Computed values

With r2SCAN meta-GGA, we obtain for MgTiCu₂ (#123) a D(E) averaged from about 0.2 eV below to about 0.2 eV above E_F of 0.535 states/eV per atom, a mean Fermi speed of 4.359 10⁵ m/s, a degree of spin polarisation around E_F of 22.50 %, a largest on-site spin moment of 0.383 μB, an intraband plasma frequency ω_p (isotropic average) of 4.716 eV and an in-plane Drude plasma frequency of 4.666 eV.
Calculations on InGa₂AlN₂As₂ (#6) (at 2 GPa) with DFT (PBEsol) yield a D(E) averaged from about 0.2 eV below to about 0.2 eV above E_F of 0.177 states/eV per atom.